Crystal & System & Functional & Remark & E − E_Pca2_1 [meV per formula unit] \\
\hline
antipolar orthorhombic (Pbca) ZrO2 with Sr on 3.12% of the cation sites and Ta on 6.25% of the cation sites & stress-free, one quasi-random Zr29Ta2SrO64 cell & PBEsol & not checked against measurements & -11.9 \\